Relaxed structures from a DFT study of Hf(NMe2)4 adsorbed on graphite(0001)

They can include metastable forms and reference structures, such as a clean host or a free molecule. Learned potentials proposed many of the starting structures, and made any amorphous part.

A slab (C158H24HfN4), relaxed in r2SCAN+rVV10 with the first 100 atoms held:
187
Lattice="12.2736 0 0 -6.1368 10.6293 0 0 0 31" pbc="T T F"
C 0 0 5
C 2.455 0 5
C 4.909 0 5
C 7.364 0 5
C 9.819 0 5
C 0 1.417 5
C 2.455 1.417 5
C 4.909 1.417 5
C 7.364 1.417 5
C 9.819 1.417 5
C -1.227 2.126 5
C 1.227 2.126 5
C 3.682 2.126 5
C 6.137 2.126 5
C 8.591 2.126 5
C -1.227 3.543 5
C 1.227 3.543 5
C 3.682 3.543 5
C 6.137 3.543 5
C 8.591 3.543 5
C -2.455 4.252 5
C 0 4.252 5
C 2.455 4.252 5
C 4.909 4.252 5
C 7.364 4.252 5
C -2.455 5.669 5
C 0 5.669 5
C 2.455 5.669 5
C 4.909 5.669 5
C 7.364 5.669 5
C -3.682 6.378 5
C -1.227 6.378 5
C 1.227 6.378 5
C 3.682 6.378 5
C 6.137 6.378 5
C -3.682 7.795 5
C -1.227 7.795 5
C 1.227 7.795 5
C 3.682 7.795 5
C 6.137 7.795 5
C -4.909 8.503 5
C -2.455 8.503 5
C 0 8.503 5
C 2.455 8.503 5
C 4.909 8.503 5
C -4.909 9.921 5
C -2.455 9.921 5
C 0 9.921 5
C 2.455 9.921 5
C 4.909 9.921 5
C 0 0 8.342
C 2.455 0 8.342
C 4.909 0 8.342
C 7.364 0 8.342
C 9.819 0 8.342
C 1.227 0.709 8.342
C 3.682 0.709 8.342
C 6.137 0.709 8.342
C 8.591 0.709 8.342
C 11.046 0.709 8.342
C -1.227 2.126 8.342
C 1.227 2.126 8.342
C 3.682 2.126 8.342
C 6.137 2.126 8.342
C 8.591 2.126 8.342
C 0 2.834 8.342
C 2.455 2.834 8.342
C 4.909 2.834 8.342
C 7.364 2.834 8.342
C 9.819 2.834 8.342
C -2.455 4.252 8.342
C 0 4.252 8.342
C 2.455 4.252 8.342
C 4.909 4.252 8.342
C 7.364 4.252 8.342
C -1.227 4.96 8.342
C 1.227 4.96 8.342
C 3.682 4.96 8.342
C 6.137 4.96 8.342
C 8.591 4.96 8.342
C -3.682 6.378 8.342
C -1.227 6.378 8.342
C 1.227 6.378 8.342
C 3.682 6.378 8.342
C 6.137 6.378 8.342
C -2.455 7.086 8.342
C 0 7.086 8.342
C 2.455 7.086 8.342
C 4.909 7.086 8.342
C 7.364 7.086 8.342
C -4.909 8.503 8.342
C -2.455 8.503 8.342
C 0 8.503 8.342
C 2.455 8.503 8.342
C 4.909 8.503 8.342
C -3.682 9.212 8.342
C -1.227 9.212 8.342
C 1.227 9.212 8.342
C 3.682 9.212 8.342
C 6.137 9.212 8.342
C 0.156 1.334 11.697
C 2.611 1.335 11.704
C 5.065 1.335 11.713
C 7.52 1.335 11.711
C 9.975 1.334 11.702
C -1.071 2.043 11.705
C 1.383 2.043 11.703
C 3.838 2.043 11.709
C 6.293 2.043 11.713
C 8.748 2.043 11.71
C -1.071 3.46 11.714
C 1.383 3.46 11.707
C 3.838 3.461 11.706
C 6.293 3.461 11.71
C 8.747 3.461 11.716
C -2.299 4.169 11.718
C 0.156 4.169 11.713
C 2.611 4.169 11.703
C 5.065 4.17 11.705
C 7.52 4.169 11.713
C -2.299 5.586 11.72
C 0.156 5.586 11.714
C 2.611 5.587 11.698
C 5.066 5.587 11.699
C 7.52 5.587 11.713
C -3.526 6.295 11.718
C -1.071 6.295 11.718
C 1.384 6.295 11.706
C 3.838 6.295 11.693
C 6.293 6.295 11.706
C -3.527 7.712 11.713
C -1.071 7.712 11.715
C 1.384 7.712 11.703
C 3.838 7.712 11.691
C 6.293 7.712 11.704
C -4.754 8.421 11.705
C -2.299 8.421 11.712
C 0.156 8.421 11.71
C 2.611 8.421 11.689
C 5.066 8.421 11.693
C -4.754 9.838 11.698
C -2.299 9.838 11.709
C 0.156 9.838 11.711
C 2.611 9.838 11.689
C 5.066 9.838 11.69
C -5.981 10.546 11.692
C -3.527 10.546 11.703
C -1.072 10.547 11.713
C 1.384 10.546 11.704
C 3.838 10.546 11.688
H 1.163 0.54 14.22
H 3.798 5.174 14.234
H 3.873 9.13 14.154
H -3.558 9.161 14.248
H 6.235 4.913 14.258
H 2.206 9.068 14.735
H 3.092 10.61 14.722
C 3.19 9.53 14.919
C 0.717 0.225 15.174
H -0.321 0.571 15.187
C 6.226 5.412 15.238
C 3.858 5.725 15.184
H 3.05 6.462 15.194
C -3.991 8.941 15.235
N 5.145 6.369 15.349
H 7.2 5.899 15.362
H -3.939 7.856 15.376
N -5.352 9.419 15.35
H 1.261 0.762 15.969
H 6.153 4.622 16.003
H 3.659 4.995 15.986
H -3.331 9.401 15.989
Hf 5.445 8.237 16.14
N 3.697 9.25 16.244
H 8.848 0.205 17.232
H 1.836 9.296 17.242
C 2.841 9.743 17.294
N 6.043 7.891 18.048
H 5.03 6.059 18.215
H -5.076 9.636 18.209
H 3.268 9.507 18.269
C 5.671 6.716 18.809
C 6.914 8.766 18.805
H 6.554 6.136 19.118
H -4.436 8.252 19.113
H 5.123 6.983 19.725
H 6.425 9.128 19.722

A slab (C158H24HfN4), relaxed in r2SCAN+rVV10 with the first 100 atoms held:
187
Lattice="12.2736 0 0 -6.1368 10.6293 0 0 0 31" pbc="T T F"
C 0 0 5
C 2.455 0 5
C 4.909 0 5
C 7.364 0 5
C 9.819 0 5
C 0 1.417 5
C 2.455 1.417 5
C 4.909 1.417 5
C 7.364 1.417 5
C 9.819 1.417 5
C -1.227 2.126 5
C 1.227 2.126 5
C 3.682 2.126 5
C 6.137 2.126 5
C 8.591 2.126 5
C -1.227 3.543 5
C 1.227 3.543 5
C 3.682 3.543 5
C 6.137 3.543 5
C 8.591 3.543 5
C -2.455 4.252 5
C 0 4.252 5
C 2.455 4.252 5
C 4.909 4.252 5
C 7.364 4.252 5
C -2.455 5.669 5
C 0 5.669 5
C 2.455 5.669 5
C 4.909 5.669 5
C 7.364 5.669 5
C -3.682 6.378 5
C -1.227 6.378 5
C 1.227 6.378 5
C 3.682 6.378 5
C 6.137 6.378 5
C -3.682 7.795 5
C -1.227 7.795 5
C 1.227 7.795 5
C 3.682 7.795 5
C 6.137 7.795 5
C -4.909 8.503 5
C -2.455 8.503 5
C 0 8.503 5
C 2.455 8.503 5
C 4.909 8.503 5
C -4.909 9.921 5
C -2.455 9.921 5
C 0 9.921 5
C 2.455 9.921 5
C 4.909 9.921 5
C 0 0 8.342
C 2.455 0 8.342
C 4.909 0 8.342
C 7.364 0 8.342
C 9.819 0 8.342
C 1.227 0.709 8.342
C 3.682 0.709 8.342
C 6.137 0.709 8.342
C 8.591 0.709 8.342
C 11.046 0.709 8.342
C -1.227 2.126 8.342
C 1.227 2.126 8.342
C 3.682 2.126 8.342
C 6.137 2.126 8.342
C 8.591 2.126 8.342
C 0 2.834 8.342
C 2.455 2.834 8.342
C 4.909 2.834 8.342
C 7.364 2.834 8.342
C 9.819 2.834 8.342
C -2.455 4.252 8.342
C 0 4.252 8.342
C 2.455 4.252 8.342
C 4.909 4.252 8.342
C 7.364 4.252 8.342
C -1.227 4.96 8.342
C 1.227 4.96 8.342
C 3.682 4.96 8.342
C 6.137 4.96 8.342
C 8.591 4.96 8.342
C -3.682 6.378 8.342
C -1.227 6.378 8.342
C 1.227 6.378 8.342
C 3.682 6.378 8.342
C 6.137 6.378 8.342
C -2.455 7.086 8.342
C 0 7.086 8.342
C 2.455 7.086 8.342
C 4.909 7.086 8.342
C 7.364 7.086 8.342
C -4.909 8.503 8.342
C -2.455 8.503 8.342
C 0 8.503 8.342
C 2.455 8.503 8.342
C 4.909 8.503 8.342
C -3.682 9.212 8.342
C -1.227 9.212 8.342
C 1.227 9.212 8.342
C 3.682 9.212 8.342
C 6.137 9.212 8.342
C 0.277 1.229 11.715
C 2.732 1.229 11.707
C 5.187 1.229 11.698
C 7.641 1.228 11.702
C 10.096 1.229 11.704
C -0.95 1.937 11.709
C 1.505 1.937 11.715
C 3.96 1.937 11.707
C 6.414 1.937 11.7
C 8.869 1.937 11.7
C -0.95 3.354 11.708
C 1.505 3.354 11.717
C 3.959 3.354 11.718
C 6.414 3.354 11.707
C 8.869 3.354 11.705
C -2.177 4.063 11.706
C 0.277 4.063 11.711
C 2.732 4.063 11.722
C 5.187 4.063 11.718
C 7.641 4.063 11.71
C -2.177 5.48 11.705
C 0.277 5.48 11.705
C 2.732 5.48 11.726
C 5.187 5.48 11.728
C 7.642 5.48 11.718
C -3.405 6.189 11.713
C -0.95 6.189 11.698
C 1.504 6.189 11.718
C 3.959 6.189 11.732
C 6.414 6.189 11.726
C -3.405 7.606 11.711
C -0.95 7.606 11.698
C 1.504 7.606 11.722
C 3.959 7.606 11.734
C 6.414 7.606 11.728
C -4.632 8.315 11.719
C -2.177 8.315 11.698
C 0.277 8.315 11.709
C 2.732 8.315 11.73
C 5.187 8.315 11.731
C -4.632 9.732 11.714
C -2.177 9.732 11.689
C 0.277 9.732 11.705
C 2.732 9.732 11.724
C 5.187 9.732 11.725
C -5.859 10.441 11.719
C -3.404 10.441 11.701
C -0.95 10.441 11.689
C 1.505 10.441 11.713
C 3.959 10.441 11.718
H 9.162 1.044 14.248
H -0.043 6.676 14.189
H 7.232 2.544 14.283
H -1.34 10.037 14.289
H 3.604 0.665 14.625
H 2.354 7.247 14.626
H -2.96 9.579 14.822
C -2.157 10.319 14.972
H -1.303 7.52 15.104
C -0.304 7.082 15.177
C 8.899 0.747 15.273
C 6.987 2.182 15.292
H 5.901 2.226 15.41
H 3.124 10.354 15.416
N 7.474 0.837 15.511
C 1.999 7.509 15.636
N 0.662 8.062 15.621
H -0.363 6.225 15.868
H 9.469 1.399 15.955
H 7.432 2.897 16.002
H 2.714 8.22 16.065
H 2.052 6.595 16.248
N -1.683 10.357 16.338
Hf 0.293 9.932 16.37
H 3.026 1.099 17.07
C 3.431 0.098 17.283
H -3.553 10.027 17.261
H 3.839 0.106 18.295
N 0.91 9.907 18.306
H 7.753 1.252 18.368
H 0.359 7.898 18.582
C 7.664 0.378 19.017
C 0.809 8.725 19.138
H 8.672 0.116 19.372
H 1.796 8.393 19.494
H 7.077 0.67 19.9
H 0.188 8.908 20.028

A slab (C158H24HfN4), relaxed in r2SCAN+rVV10 with the first 100 atoms held:
187
Lattice="12.2736 0 0 -6.1368 10.6293 0 0 0 31" pbc="T T F"
C 0 0 5
C 2.455 0 5
C 4.909 0 5
C 7.364 0 5
C 9.819 0 5
C 0 1.417 5
C 2.455 1.417 5
C 4.909 1.417 5
C 7.364 1.417 5
C 9.819 1.417 5
C -1.227 2.126 5
C 1.227 2.126 5
C 3.682 2.126 5
C 6.137 2.126 5
C 8.591 2.126 5
C -1.227 3.543 5
C 1.227 3.543 5
C 3.682 3.543 5
C 6.137 3.543 5
C 8.591 3.543 5
C -2.455 4.252 5
C 0 4.252 5
C 2.455 4.252 5
C 4.909 4.252 5
C 7.364 4.252 5
C -2.455 5.669 5
C 0 5.669 5
C 2.455 5.669 5
C 4.909 5.669 5
C 7.364 5.669 5
C -3.682 6.378 5
C -1.227 6.378 5
C 1.227 6.378 5
C 3.682 6.378 5
C 6.137 6.378 5
C -3.682 7.795 5
C -1.227 7.795 5
C 1.227 7.795 5
C 3.682 7.795 5
C 6.137 7.795 5
C -4.909 8.503 5
C -2.455 8.503 5
C 0 8.503 5
C 2.455 8.503 5
C 4.909 8.503 5
C -4.909 9.921 5
C -2.455 9.921 5
C 0 9.921 5
C 2.455 9.921 5
C 4.909 9.921 5
C 0 0 8.342
C 2.455 0 8.342
C 4.909 0 8.342
C 7.364 0 8.342
C 9.819 0 8.342
C 1.227 0.709 8.342
C 3.682 0.709 8.342
C 6.137 0.709 8.342
C 8.591 0.709 8.342
C 11.046 0.709 8.342
C -1.227 2.126 8.342
C 1.227 2.126 8.342
C 3.682 2.126 8.342
C 6.137 2.126 8.342
C 8.591 2.126 8.342
C 0 2.834 8.342
C 2.455 2.834 8.342
C 4.909 2.834 8.342
C 7.364 2.834 8.342
C 9.819 2.834 8.342
C -2.455 4.252 8.342
C 0 4.252 8.342
C 2.455 4.252 8.342
C 4.909 4.252 8.342
C 7.364 4.252 8.342
C -1.227 4.96 8.342
C 1.227 4.96 8.342
C 3.682 4.96 8.342
C 6.137 4.96 8.342
C 8.591 4.96 8.342
C -3.682 6.378 8.342
C -1.227 6.378 8.342
C 1.227 6.378 8.342
C 3.682 6.378 8.342
C 6.137 6.378 8.342
C -2.455 7.086 8.342
C 0 7.086 8.342
C 2.455 7.086 8.342
C 4.909 7.086 8.342
C 7.364 7.086 8.342
C -4.909 8.503 8.342
C -2.455 8.503 8.342
C 0 8.503 8.342
C 2.455 8.503 8.342
C 4.909 8.503 8.342
C -3.682 9.212 8.342
C -1.227 9.212 8.342
C 1.227 9.212 8.342
C 3.682 9.212 8.342
C 6.137 9.212 8.342
C 0.03 1.343 11.694
C 2.485 1.343 11.695
C 4.938 1.343 11.705
C 7.393 1.343 11.711
C 9.848 1.343 11.712
C 1.257 2.052 11.694
C 3.712 2.051 11.703
C 6.166 2.051 11.711
C 8.621 2.051 11.716
C 11.076 2.051 11.706
C -1.198 3.469 11.709
C 1.257 3.469 11.695
C 3.712 3.468 11.702
C 6.166 3.469 11.715
C 8.621 3.469 11.718
C 0.03 4.177 11.701
C 2.484 4.176 11.697
C 4.939 4.177 11.707
C 7.393 4.177 11.718
C 9.848 4.177 11.716
C -2.425 5.595 11.714
C 0.029 5.594 11.705
C 2.484 5.594 11.701
C 4.939 5.594 11.707
C 7.394 5.595 11.716
C -1.198 6.303 11.708
C 1.257 6.303 11.704
C 3.712 6.303 11.704
C 6.166 6.303 11.713
C 8.621 6.303 11.714
C -3.652 7.721 11.706
C -1.198 7.72 11.703
C 1.257 7.72 11.707
C 3.712 7.72 11.71
C 6.166 7.721 11.71
C -2.425 8.429 11.698
C 0.029 8.429 11.703
C 2.484 8.429 11.71
C 4.939 8.429 11.71
C 7.394 8.429 11.704
C -4.88 9.846 11.693
C -2.425 9.847 11.693
C 0.029 9.847 11.702
C 2.484 9.846 11.712
C 4.939 9.846 11.707
C -3.652 10.555 11.692
C -1.198 10.555 11.698
C 1.257 10.555 11.707
C 3.712 10.555 11.712
C 6.166 10.555 11.694
H 1.357 0.64 14.174
H 6.202 0.58 14.249
H 1.326 4.64 14.236
H 3.767 4.875 14.216
H -1.398 9.222 14.208
H -0.307 0.765 14.755
H -5.596 9.832 14.797
C 0.665 0.286 14.954
C 5.77 0.794 15.238
C 1.406 4.11 15.196
C 3.781 4.367 15.191
H -2.886 9.224 15.169
C -1.841 9.545 15.161
N 4.396 0.35 15.34
H 0.581 3.395 15.252
N 2.681 3.437 15.333
H 4.746 3.855 15.274
H 5.85 1.874 15.4
H 6.414 0.303 15.986
H 1.254 4.863 15.987
H 3.755 5.151 15.965
H -1.313 8.996 15.957
Hf 2.951 1.57 16.132
N 1.18 0.602 16.269
C 0.312 0.167 17.335
H 11.593 0.637 17.265
H 6.293 9.708 17.314
N 3.589 1.938 18.021
H 4.636 0.126 18.2
H 2.703 3.835 18.169
H 0.744 0.43 18.301
C 4.424 1.028 18.779
C 3.316 3.153 18.762
H 5.386 1.489 19.049
H 4.244 3.68 19.032
H 3.939 0.72 19.717
H 2.779 2.943 19.699

The free adsorbate (C8H24HfN4), relaxed in r2SCAN+rVV10:
37
C8H24HfN4
Hf -0.007 -0.014 0
C 1.392 -2.35 -1.618
N 1.468 -1.125 -0.858
C 2.837 -0.689 -0.664
H 1.831 -2.237 -2.621
H 1.93 -3.172 -1.122
H 0.352 -2.662 -1.74
H 3.439 -1.45 -0.143
H 2.873 0.223 -0.058
H 3.339 -0.471 -1.619
C -2.567 -1.595 1.037
N -1.758 -1.042 -0.024
C -2.364 -1.221 -1.328
H -2.722 -2.677 0.907
H -2.085 -1.437 2.003
H -3.563 -1.129 1.075
H -1.743 -0.77 -2.112
H -3.356 -0.748 -1.389
H -2.49 -2.284 -1.581
C 1.069 -0.66 2.736
N 0.489 0.395 1.929
C 0.414 1.646 2.649
H 1.136 -1.593 2.166
H 0.468 -0.865 3.635
H 2.085 -0.407 3.074
H -0.016 2.425 2.016
H -0.209 1.558 3.551
H 1.407 1.989 2.976
C 0.695 2.381 -1.901
N -0.241 1.746 -1
C -1.481 2.487 -0.902
H 1.618 1.802 -1.97
H 0.283 2.474 -2.918
H 0.957 3.396 -1.566
H -2.185 1.979 -0.234
H -1.321 3.501 -0.505
H -1.973 2.595 -1.881
